DFT results

monoclinic Cu2Al2SeS3(100) surface in Pm (against: water) was studied in band alignment in DD-RSH-CAM (as a correction to r2SCAN+rVV10), where its energy offset E_CBM − E(H⁺/H₂) at pH 7 (DD-RSH-CAM, vacuum scale) equals 1.10 eV, its DD-RSH-CAM driving force for water oxidation at pH 7 equals 0.61 eV and its limiting overpotential available for photocatalytic splitting of neutral water from DD-RSH-CAM equals 0.61 eV.